DFT results

Within r2SCAN+rVV10, pristine (2×2) adatom–rest-atom Si(111) slab after HBr adsorption at 2.0 per nm² (in-plane supercell area: 1.53 nm2) (remark: a rebuilt layer, which a real surface needn't reach; from a provisional projection) is found to have a mean Br-Si ICOHP (added Br bonded to 1 Si) of -6.28 eV and a mean Br-Si bond order ICOBI (added Br bonded to 1 Si) of 0.89.